Calculated properties

At the DFT (LDA) level, GaAlAsSb (P3m1) (+1% (0001) biaxial strain) shows a lattice constant a of 4.157 Å, a lattice constant c of 6.760 Å, a density of 4.815 g/cm³, a mean distance to the nearest neighbour of 2.494 Å, a shortest distance from Ga to its first shell of neighbours of 2.444 Å and a longest distance from Ga to its first shell of neighbours of 2.581 Å.

At the DFT-PBE level, NbVO4 (Pmn21) (+1.5% uniaxial strain along [010]) shows a net magnetic moment of 0.33 μB per atom.